Simulation summary

When CrNbW2N4 [P3m1, #156] (+2% biaxial (0001) strain at constant perpendicular cell length) is calculated with CHGNet 0.3.0 (machine-learned potential), the strain energy is 13.75 meV per atom and the avg. in-plane stress (+ = tension) is 9.844 GPa.
We ran DFT-r2SCAN on Al3In3N5P [P3m1, #156] (-0.75% (0001) biaxial strain) and found that its strain energy is 1.533 meV per atom and its avg. in-plane stress (+ = tension) is -2.087 GPa.
When Ni3Pd3GeSi2 [P-6, #174] (+2.4% (0001) biaxial strain) is calculated with PET-OMat-S (machine-learned potential), the strain energy is 6.680 meV per atom and the avg. in-plane stress (+ = tension) is 3.290 GPa.
We ran DFT-PBEsol on TiZrHfSiO8 [P2, #3] (-1% (100) biaxial strain) and found that its strain energy is 1.795 meV per atom and its avg. in-plane stress (+ = tension) is -2.244 GPa.
When Pb2SSe [R-3m, #166] ([0001] axis strained uniaxially by +1.5%) is calculated with MACE-MPA-0 (machine-learned potential), the strain energy is 0.810 meV per atom and the σ (uniaxial, tension positive) is 0.609 GPa.
When BaSrTi2O6 [R3m] (+1.5% biaxial strain in the (0001) plane, other dimensions held) is calculated with PET-OMAD-S (machine-learned potential), the strain energy is 5.641 meV per atom and the avg. in-plane stress (+ = tension) is 4.756 GPa.
When rock salt lanthanum arsenide ([110] axis strained uniaxially by +1.5%) is calculated with MACE-MPA-0 (machine-learned potential), the strain energy is 1.942 meV per atom and the σ (uniaxial, tension positive) is 1.397 GPa.
We ran DFT-PBEsol on ZnNiLa2O6 [R-3, #148] (ε = +3% along [0001], all other strain components zero) and found that its strain energy is 8.231 meV per atom and its σ (uniaxial, tension positive) is 7.801 GPa.
When 3C-SiC [F-43m] (+1% biaxial strain in the (001) plane, other dimensions held) is calculated with DFT-PBE, the strain energy is 3.216 meV per atom and the avg. in-plane stress (+ = tension) is 4.900 GPa.
We ran MACE-MPA-0 (machine-learned potential) on TiTaCo8Cu2 [R3m] (-2% uniaxial strain along [0001]) and found that its strain energy is 3.732 meV per atom and its σ (uniaxial, tension positive) is -4.968 GPa.
We ran PET-MAD-S 1.6 (machine-learned potential) on NiBaS2 [P4/nmm, #129] ([001] axis strained uniaxially by +1%) and found that its strain energy is 0.593 meV per atom and its σ (uniaxial, tension positive) is 0.870 GPa.
We ran PET-OMat-S (machine-learned potential) on CuPt-ordered InGaSb2 [R3m] (+2.4% biaxial strain in the (0001) plane, other dimensions held) and found that its strain energy is 10.66 meV per atom and its avg. in-plane stress (+ = tension) is 2.020 GPa.
When cubic Ba2BiTaO6 [Fm-3m] (-0.5% biaxial strain in the (110) plane) is calculated with PET-OMat-S (machine-learned potential), the strain energy is 0.528 meV per atom and the avg. in-plane stress (+ = tension) is -1.053 GPa.
We ran MACE-MPA-0 (machine-learned potential) on cristobalite-type BPO4 [I-4] (+1% uniaxial strain along [100]) and found that its strain energy is 0.425 meV per atom and its σ (uniaxial, tension positive) is 1.235 GPa.
When NbHf5C6 [C2/m, #12] (+2.4% (001) biaxial strain) is calculated with PET-OMAD-S (machine-learned potential), the strain energy is 18.60 meV per atom and the avg. in-plane stress (+ = tension) is 10.36 GPa.
When Pb3Si5 [Pmm2] (-2% biaxial strain in the (001) plane) is calculated with DFT-PBE (remark: doubtful), the strain energy is 4.399 meV per atom.
When AgO [P42/mmc] (-0.8% biaxial strain in the (001) plane) is calculated with PET-OMAD-S (machine-learned potential), the strain energy is 0.450 meV per atom and the avg. in-plane stress (+ = tension) is -0.626 GPa.
When hcp Ir [P63/mmc] (-3% biaxial strain in the (0001) plane) is calculated with GFN1-xTB (tight binding), the strain energy is 27.26 meV per atom and the avg. in-plane stress (+ = tension) is -10.44 GPa.
When Sn2Ba3 [P4_32_12, #96] (ε = -1.5% along [001], all other strain components zero) is calculated with MACE-MPA-0 (machine-learned potential), the strain energy is 1.429 meV per atom and the σ (uniaxial, tension positive) is -0.783 GPa.
We ran DFT-PBE on cubic LaAlO3 [Pm-3m] (+3.38% shear strain between [001] and [110]) and found that its strain energy is 5.943 meV per atom and its shear component of the stress tensor is 5.104 GPa.
When SnGeSiSe6 [P2, #3] (-0.8% (100) biaxial strain) is calculated with MACE-MPA-0 (machine-learned potential), the strain energy is 0.575 meV per atom and the avg. in-plane stress (+ = tension) is -0.302 GPa.
We ran SevenNet-0 (machine-learned potential) on K2NiF4 [I4/mmm] (+3% shear strain between [100] and [001]) and found that its strain energy is 0.677 meV per atom and its shear component of the stress tensor is 0.456 GPa.
When CaYAl8 [Cmmm] (+2.4% uniaxial strain along [010]) is calculated with PET-OMAD-S (machine-learned potential), the strain energy is 2.306 meV per atom and the σ (uniaxial, tension positive) is 1.487 GPa.
We ran rigid-ion Morse (force field) on rutile titania [P4_2/mnm, #136] (ε = +2% along [100], all other strain components zero) and found that its strain energy is 4.370 meV per atom and its σ (uniaxial, tension positive) is 6.549 GPa.